{"formula": "AuZn2Ga", "sg": "P4/mmm", "case": "(110) surface, 7.4 Å film", "xc": "vdW-DF2", "work function Φ [eV]": 4.4}